First-principles data

Calculations on a neutral Te vacancy (site 4 of 4) in WMo3Te8 (Imm2) (24-atom cell, from the pure elements) with r2SCAN+rVV10 yield an energy of formation of 3.07 eV.
With GGA-PBEsol, we obtain for a neutral chlorine vacancy (V$_\text{Cl}$) in cubic KCdCl$_{3}$ (Pm$\bar{3}$m) (40-atom supercell, referenced to the pure elements) (remark: doubtful) an energy of formation of 2.42 eV.
Calculations on a neutral gallium vacancy (V$_\text{Ga}$) (site 1 of 2) in trigonal InGaAlP$_{3}$ (P3m1) (36-atom supercell, referenced to the pure elements) with PET-OMat-S (machine-learned potential) yield an energy of formation of 4.21 eV.
Calculations on the neutral ruthenium self-interstitial (Ru$_\text{i}$) in hexagonal RuBr$_{3}$ (P6$_{3}$/mcm) (in-plane strain: +1.2% biaxial, plane: (0001), cell size: 24 atoms, μ_Br at the Br-rich limit) with rev-vdW-DF2 yield an energy of formation of 3.78 eV.
Calculations on a neutral Br-on-P antisite in TiPBr (P3m1) (27-atom cell, from the pure elements) with PET-OMat-S (machine-learned potential) (remark: doubtful: it includes the strain energy of another functional's geometry) yield an energy of formation of -1.10 eV.
Calculations on neutral antisite cadmium on the copper sublattice (Cd$_\text{Cu}$) in cubic CdCuSb (F$\bar{4}$3m) (24-atom supercell, referenced to the pure elements) with GGA-PBE yield an energy of formation of 0.65 eV.
With MACE-MPA-0 (machine-learned potential), we obtain for a neutral silicon vacancy (V$_\text{Si}$) (site 1 of 2) in orthorhombic TaTi$_{3}$Si$_{4}$ (Pmmm) (32-atom supercell, referenced to the pure elements) an energy of formation of 1.65 eV.
With GGA-PBE, we obtain for a neutral magnesium vacancy (V$_\text{Mg}$) (site 1 of 2) in orthorhombic Mg$_{2}$Hg (Pnma) (Mg-rich environment, 24 atoms per supercell) (remark: doubtful: it includes the strain energy of another functional's geometry) an energy of formation of 0.50 eV.
With rev-vdW-DF2, we obtain for a neutral tellurium vacancy (V$_\text{Te}$) (site 2 of 3) in trigonal ordered MoSe$_{0.5}$Te$_{1.5}$ (P$\bar{3}$m1) (36-atom supercell, referenced to the pure elements) an energy of formation of 2.57 eV.
With GGA-PBEsol, we obtain for a neutral P vacancy (site 1 of 3) in InAlPAs (Pm) (24-atom cell, from the pure elements) (remark: doubtful) an energy of formation of 3.24 eV.
With GGA-PBEsol, we obtain for a neutral copper interstitial (Cu$_\text{i}$) in trigonal GeSi$_{2}$C$_{2}$Sn (P3m1) (24-atom supercell, referenced to the pure elements) an energy of formation of 2.18 eV.
Calculations on the neutral nitrogen self-interstitial (N$_\text{i}$) in tetragonal TaVN (P4/nmm) (24-atom supercell, referenced to the pure elements) with r²SCAN yield an energy of formation of -0.98 eV.
With PBE+D3(BJ), we obtain for a neutral selenium vacancy (V$_\text{Se}$) (next to 3 Ti) in trigonal TiSnSe$_{4}$ (P$\bar{3}$m1) (24-atom supercell, referenced to the pure elements) an energy of formation of 2.56 eV.
With revPBE+D3(BJ), we obtain for neutral antisite selenium on the tellurium sublattice (Se$_\text{Te}$) (next to 1 Cd and 3 Hg) in trigonal CdHg$_{2}$SeTe$_{2}$ (P3m1) (24-atom supercell, referenced to the pure elements) (remark: doubtful: it includes the strain energy of another functional's geometry) an energy of formation of -0.20 eV.
Calculations on a neutral sulfur vacancy (V$_\text{S}$) (site 2 of 4) in rhombohedral ordered W$_{0.5}$Mo$_{0.5}$S$_{2}$ (R3m) (24-atom supercell, referenced to the pure elements) with vdW-DF-cx (remark: doubtful: it includes the strain energy of another functional's geometry) yield an energy of formation of 3.51 eV.
With GGA-PBEsol, we obtain for neutral antisite cobalt on the aluminum sublattice (Co$_\text{Al}$) in cubic Co$_{4}$Al$_{3}$Fe (Im$\bar{3}$m) (32-atom supercell, referenced to the pure elements) (remark: doubtful: it includes the strain energy of another functional's geometry) an energy of formation of 1.85 eV.
Calculations on a neutral S vacancy (site 3 of 3) in CdZn3S3Se (Cm) (under +1.6% of biaxial strain in the (001) plane (on the ordered crystal's own axes), 32-atom cell, from the pure elements) with r²SCAN yield an energy of formation of 3.65 eV.
With SevenNet-l3i5 (machine-learned potential), we obtain for neutral antisite zinc on the silicon sublattice (Zn$_\text{Si}$) in rhombohedral ZnSiN$_{2}$ (R3m) (28-atom supercell, referenced to the pure elements) an energy of formation of 2.23 eV.
Calculations on a neutral Ta vacancy in HfTaNbC3 (Imm2) (30-atom cell, from the pure elements) with MS2 (remark: doubtful: it includes the strain energy of another functional's geometry) yield an energy of formation of 5.66 eV.
Calculations on neutral antisite magnesium on the silver sublattice (Mg$_\text{Ag}$) (site 1 of 2) in tetragonal MgAg$_{3}$ (I4/mmm) (Ag-rich environment, 32 atoms per supercell) with PET-MAD-S 1.6 (machine-learned potential) yield an energy of formation of 0.45 eV.
Calculations on a neutral copper vacancy (V$_\text{Cu}$) (site 2 of 2) in kesterite Cu$_{2}$ZnSnSe$_{4}$ (I$\bar{4}$) (32-atom supercell, referenced to the pure elements) with GGA-PBE yield an energy of formation of 0.50 eV.
Calculations on a neutral sodium vacancy (V$_\text{Na}$) (site 2 of 2) in monoclinic Na$_{2}$MgSiO$_{4}$ (Pc) (32-atom supercell, referenced to the pure elements) with WC (remark: doubtful: it includes the strain energy of another functional's geometry) yield an energy of formation of 4.58 eV.
With AM05, we obtain for a neutral Mo-on-W antisite in WMoO6 (P4/n) (32-atom cell, from the pure elements) (remark: doubtful: it includes the strain energy of another functional's geometry) an energy of formation of 0.50 eV.
Calculations on a neutral oxygen vacancy (V$_\text{O}$) (site 2 of 3) in orthorhombic SiO$_{2}$ (Ima2) (O-rich environment, 36 atoms per supercell) with GGA-PBE (remark: doubtful: it includes the strain energy of another functional's geometry) yield an energy of formation of 5.02 eV.
With GGA-PBEsol, we obtain for a neutral titanium vacancy (V$_\text{Ti}$) in rhombohedral TiNbC$_{2}$ (R$\bar{3}$m) (28-atom supercell, referenced to the pure elements) an energy of formation of 7.04 eV.
Calculations on a neutral hydrogen interstitial (H$_\text{i}$) in monoclinic Au$_{3}$Ag (C2/m) (Au-rich environment, 36 atoms per supercell) with r²SCAN (remark: doubtful: it includes the strain energy of another functional's geometry) yield an energy of formation of 1.02 eV.
Calculations on a neutral Se interstitial in Cu2GaBSe4 (I-4) (32-atom cell, from the pure elements) with MACE-MPA-0 (machine-learned potential) yield an energy of formation of 2.24 eV.
With MACE-MPA-0 (machine-learned potential), we obtain for a neutral arsenic vacancy (V$_\text{As}$) (site 1 of 3) in trigonal In$_{6}$PAs$_{3}$Sb$_{2}$ (P3m1) (36-atom supercell, referenced to the pure elements) an energy of formation of 0.49 eV.
Calculations on neutral antisite silicon on the germanium sublattice (Si$_\text{Ge}$) (site 1 of 4) in monoclinic ordered Si$_{0.5}$Ge$_{0.5}$ (Pm) (Ge-rich environment, 32 atoms per supercell) with WC (remark: doubtful: it includes the strain energy of another functional's geometry) yield an energy of formation of -0.02 eV.
With PET-OMat-S (machine-learned potential), we obtain for the neutral indium self-interstitial (In$_\text{i}$) in rhombohedral InAlSn$_{2}$O$_{6}$ (R3) (40-atom supercell, referenced to the pure elements) an energy of formation of 2.81 eV.
Calculations on a neutral mercury vacancy (V$_\text{Hg}$) in rhombohedral K$_{4}$HgP$_{2}$ (R$\bar{3}$m) (28-atom supercell, referenced to the pure elements) with PBE+D3(BJ) (remark: doubtful: it includes the strain energy of another functional's geometry) yield an energy of formation of 2.90 eV.
With DFT-LDA, we obtain for a neutral Ge vacancy in Li2Be2GeS (P4mm) (24-atom cell, from the pure elements) (remark: doubtful: it includes the strain energy of another functional's geometry) an energy of formation of 3.30 eV.